Simulation summary

- bare β-Ga2O3 (010) surface, surface Ga atom (bonded to 3 O, and to O of the adsorbate; level with the adsorbate-free surface's top heavy atom; one of 2 alike) beside reacted H2O2 (split into O2 (on Ga) and 2 × H (on O)), adsorbed at an areal density of 0.73/nm²: r²SCAN ΔSCF on r²SCAN+rVV10 geometries (remark: its lab check passed, but had no case like this; the surface is metastable, as it has a lower form; other products may be lower) Ga 2p3/2 CLS relative to the substrate component 0.30 eV, initial-state term of ΔEB(Ga 2p3/2) relative to the substrate line 0.23 eV, final-state contribution to the Ga 2p3/2 core-level shift relative to the substrate peak 0.07 eV
- Si(100)-(2×1), with one OH and one H on each dimer, and every OH on the same side of the row, O atom (in a molecule with no bond to the surface; bonded to C; accepting an H bond from O) of intact adsorbed EtCOOH, coverage 0.85 per nm²: r²SCAN+rVV10 (remark: the surface is metastable, as it has a lower form; at best metastable, as a reacted form is lower) O–C bond length 1.22 Å, hydrogen-bond distance to the H of the donor O–H group 1.71 Å, perpendicular height above the outermost heavy atom of the adsorbate-free substrate 0.3 Å
- baddeleyite-type HfO2, substitutional Sc on the Hf site complexed with substitutional Si on the Hf site, q = 0, S = 1/2, approximately C1 symmetry: DD-PBE0 on HSE06 geometries (remark: a lower, rearranged state exists) total spin population on the Hf atoms -0.02 electrons, total spin population on the O atoms 1.02 electrons, total spin population on the Sc atoms 0.00 electrons, total spin population on the Si atoms 0.00 electrons
- silicon substituted for carbon near the interface of SiO2 with the (1-100) face of 4H-SiC, 4-fold Si-coordinated site in 4H-SiC, 5.6 Å away from interface 1: HSE06 hybrid DFT (remark: one site in one model; one charge is only metastable; this method missed its lab check) vertical (+2 → +1) level relative to the valence band maximum of 4H-SiC 0.23 eV, relaxation energy after the vertical transition from charge +2 to +1 0.30 eV, vertical (+1 → +2) level relative to the valence band maximum of 4H-SiC -0.25 eV, relaxation energy after the vertical transition from charge +1 to +2 0.18 eV, configuration coordinate displacement ΔQ for the +2/+1 transition 1.1 amu^½ Å
- Hf0.5Zr0.5O2/SiO2 on Si(001), Si atom (bonded to 1 H at 1.72 Å and 4 Si at 2.33 to 2.52 Å; bonded to the added H; 7.4 Å into the Si from the Si/SiO2 interface at the channel's upper face) at interstitial H (charge -1; 7.4 Å into the Si from the Si/SiO2 interface at the channel's lower face) in a stack: HSE06 hybrid DFT (remark: one small model of the interface) ground-state intrinsic atomic orbital charge q_IAO of Si 0.07 e
- α-quartz SiO2, substitutional Al on the Si site complexed with substitutional Ge on the Si site, spin state with total moment 2 μB for defect charge +1 and 1 μB for defect charge 0, metastable form of the defect at charge +1: r2SCAN meta-GGA (remark: the pair isn't bound at some charges; one charge would lose its carrier to a band; depends on the cell's size; from an extrapolated curve; such barriers missed their lab check, and real ones can be far lower) Marcus barrier height for hole trapping at the defect with charge 0 0.23 eV
- In-Ga-Zn oxide (amorphous, 5:1:6 metal atomic ratio), O atom (bonded to 1 In and 3 Zn; 3.11 Å from the defect) at an O vacancy (charge +2; the missing O was bonded to 1 In, 1 Ga and 2 Zn; nearest metals Zn at 1.9 Å, Zn at 2.2 Å, Ga at 2.4 Å, In at 2.6 Å and Zn at 3.1 Å): r2SCAN meta-GGA (remark: not checked against measurements; a learned potential made the glass; without the cell's charged background, about 0.2 eV higher per unit of positive charge; with the core hole its sign may differ) O 1s binding energy shift in the initial-state approximation, relative to the O mean in the pristine film 0.37 eV, initial-state ΔBE(O 1s) vs. the same atom without the defect 0.00 eV
- a-InZnO (In:Zn = 2:1), In atom (bonded to 5 O; 3.83 Å from the defect) at an O vacancy holding one H (charge +1; as H on metal; the missing O was bonded to 3 In; nearest metals In at 1.7 Å, In at 2.0 Å, In at 3.3 Å, Zn at 3.5 Å and In at 3.6 Å): r2SCAN meta-GGA (remark: such values missed their lab check, which had only other elements; a learned potential made the glass; includes a lasting rearrangement of the glass) quadrupole coupling constant C_Q of ¹¹⁵In -69 MHz, EFG asymmetry parameter η 0.34
- hafnon (HfSiO4), substitutional N on the O site complexed with substitutional P on the Si site, charge -1, spin 1/2, about C1 symmetry, nucleus: P with 3 O at 1.55 to 1.58 Å and 1 N at 1.56 Å, part of the defect, 3.65 Å from the atom with the most spin: HSE06 hybrid DFT (remark: this charge is never the stable one) spin-up minus spin-down electron count in the atom's Voronoi cell 0.010 electrons, atomic p spin population ρp (PAW sphere) 0.005 electrons, atomic d spin population ρd (PAW sphere) 0.004 electrons
- V2AlC in P63/mmc, Ca migration by the vacancy mechanism, on Al's site, paired with a vacancy of Al: PBEsol on r²SCAN geometries (remark: not checked against measurements; an upper bound; activation energies built on it missed their lab check) in-plane migration barrier, (001) plane 0.72 eV, peak energy of the highest impurity–vacancy exchange step, measured from the most strongly bound impurity–vacancy pair 0.10 eV
- TiSi in Pnma, Co diffusion by exchange with a vacancy, on the Si site, paired with a V_Si, axes b < c < a: optB86b-vdW on r²SCAN geometries (remark: not checked against measurements; activation energies built on it missed their lab check) Em along [010] 2.68 eV, upper bound on the 3D migration barrier 2.82 eV, peak energy of the highest impurity–vacancy exchange step, measured from the most strongly bound impurity–vacancy pair 1.08 eV
- t-phase Hf0.5Zr0.5O2 (space group P42/nmc) with 3.12 cation% Sr and 3.12 cation% W, no applied stress, one SQS realization with cell contents Hf15Zr15SrWO64: DFT-LDA (remark: not checked against measurements) pseudocubic lattice parameter, shortest axis 5.031 Å, length of the middle pseudocubic axis 5.046 Å, largest of the three pseudocubic cell lengths 5.124 Å
- wurtzite GaN in P63mc, B on Ga's site next to Be on Ga's site, charge 0, spin 1/2, about Cs symmetry, nucleus: N with 1 B at 1.67 Å and 3 Ga at 1.98 to 2.00 Å, 2.51 Å from the atom with the most spin: HSE06 hybrid DFT atomic p spin population ρp (PAW sphere) 0.061 electrons
- W(110) (clean surface), surface W atom (bonded to 10 W, and to Cl of the adsorbate; level with the adsorbate-free surface's top heavy atom; one of 3 alike) beside the adsorbed product of the step SiCl4 → SiCl3* + Cl*, adsorbed at an areal density of 0.88/nm²: r²SCAN+rVV10 (remark: the product may have lower forms) smallest bond length d(W–W) 2.69 Å, longest W–W bond 3.19 Å, bond length between surface W and adsorbate Cl 2.58 Å
- RuAl in Pm-3m, F-O complex (off-center substitutional F at the Ru site, interstitial O), CsCl type structure, 108-site supercell, 2.60 Å apart, sharing no host neighbours, F beside 2 Al, O beside 2 Al: r2SCAN meta-GGA (remark: not checked against measurements; may include binding to the vacancy beside F) binding energy (positive for attraction) 1.216 eV
- a-GaZnO (Ga:Zn = 2:1), Ga atom (bonded to 4 O; 3.59 Å from the defect) at an O vacancy (charge 0; the missing O was bonded to 2 Ga and 1 Zn; nearest metals Ga at 1.5 Å, Ga at 1.6 Å, Zn at 3.3 Å, Ga at 3.3 Å and Ga at 3.5 Å): LAK on r²SCAN geometries (remark: such values missed their lab check; a learned potential made the glass) ⁷¹Ga quadrupolar coupling constant C_Q -15.3 MHz